{"formula": "chlorine-passivated Si(100)-2×1 surface with one chlorine atom on each dimer atom", "case": "etch step (*Si)2(*SiCl)SiCl + HCl(g) → (*Si)2SiCl2 + *SiHCl (HCl breaking the Si-Si dimer bond; biaxially strained by -2%), in-plane cell area of 1.14 nm²", "xc": "r²SCAN+rVV10", "transition-state shift in the cell's outward dipole moment, referenced to the surface before the step [e Å]": -0.14, "net charge on the reacting Cl atom at the transition state from Hirshfeld population analysis [e]": -0.20, "net charge on the reacting H atom at the transition state from Hirshfeld population analysis [e]": -0.04, "change in outward dipole moment per cell from the initial surface to the adsorbed products [e Å]": 0.01}
{"formula": "hydroxylated α-quartz SiO2(0001) (9.7 geminal silanols/nm²)", "case": "etch step (*O)2Si(OH)2 + HCOOH(g) → (*O)Si(OCHO)(OH)2 + *OH (HCOOH breaking the Si-O back bond), in-plane cell area of 1.44 nm²", "xc": "r²SCAN+rVV10", "change in outward dipole moment per cell from the initial surface to the adsorbed products [e Å]": 0.02}